crystal; space group; theory; result
CdKO4P; I-4; GW (G0W0 from r²SCAN); theoretical bandgap energy 6.1 eV
AuGaSn intermetallic; F-43m; DFT (r2SCAN); "ρ_calc 9.670 g/cc; average nearest-neighbor distance 2.780 Å; cell parameter a 6.421 Å; mean distance between the gold site and the 8 closest atoms 2.780 Å"